At the DFT (r2SCAN) level, Sc3VB8 [P6/mmm, hexagonal] shows a bulk modulus B0 of 203 GPa.
At the DFT (r2SCAN) level, Sc3Ga2Al6Ge [C2/m, monoclinic] shows a bulk modulus B0 of 87 GPa.
According to DFT (r2SCAN), NaLiB2C2 [Pbam, orthorhombic] has a bulk modulus B0 of 140 GPa.
At the DFT (r2SCAN) level, Cs2WO4 [C2/m, monoclinic] shows a bulk modulus B0 of 24 GPa.
At the DFT (r2SCAN) level, CrFe3Si2 [P-3m1, trigonal] shows a bulk modulus B0 of 261 GPa.
According to r²SCAN+U, Ni2Cr2Ge2O9 [P-3c1, trigonal] has a bulk modulus B0 of 227 GPa.
At the DFT (r2SCAN) level, Mo2AlGe3 [C2, monoclinic] shows a bulk modulus B0 of 175 GPa.
According to DFT (r2SCAN), W3MoOs4 [Pmm2, orthorhombic] has a bulk modulus B0 of 353 GPa.